Calculated properties

Calculations on an amorphous mixed oxide of indium, gallium and zinc in the atomic proportions 2:1:3 (defect-free quenched configuration #7) with HSE06 ΔSCF on r2SCAN geometries (remark: such values missed their lab check; a learned potential made the glass) yield a change in the mean binding-energy difference O 1s less In 3d (relative to crystalline In2O3) of 0.01 eV, a change in the mean binding-energy difference O 1s less Ga 2p (relative to crystalline β-Ga2O3) of -0.24 eV and a change in the mean binding-energy difference O 1s less Zn 2p (relative to crystalline ZnO) of -0.29 eV. With LAK ΔSCF on r2SCAN geometries, we obtain for the amorphous oxide of In and Ga in the atomic ratio 1:5 (defect-free quenched configuration #7) (remark: such values missed their lab check; a learned potential made the glass) a change in the mean binding-energy difference O 1s less In 3d (relative to crystalline In2O3) of 0.10 eV and a change in the mean binding-energy difference O 1s less Ga 2p (relative to crystalline β-Ga2O3) of -0.18 eV.